Calculations on a P atom occupying a Se lattice site next to a Mo atom occupying a W lattice site in 2H-WSe$_{2}$ (2H polytype, at the measured lattice, charge -1, atom: Mo with 1 P at 2.44 Å and 5 Se at 2.52 to 2.53 Å, part of the defect) with PBEsol ΔSCF on r2SCAN geometries (remark: such values missed their lab check, which had only other elements) yield a Mo 3d binding energy minus that of molybdenum substituting for tungsten in charge state 0 of -0.56 eV.
Calculations on a Mo atom (bonded to 5 S at 2.35 to 2.39 Å; 4.1 Å from the defect's centre; 3.0 Å into the monolayer MoS2 from the other interface) at an S vacancy with added 2 F (charge -1; spin moment 1 μB; 0.7 Å into the monolayer MoS2 from the interface) in a stack of amorphous SiO$_{2}$/monolayer MoS$_{2}$ stack with HSE06 ΔSCF on HSE06+D3(BJ) geometries (remark: atoms' shifts narrowly missed their lab check; one small model of the interface; the mean of any spin-split line; includes a wider rearrangement of the stack; atoms move off their sites) yield a Mo 3d core-level binding-energy shift relative to the mean line inside the defect-free monolayer MoS$_{2}$ of -0.75 eV.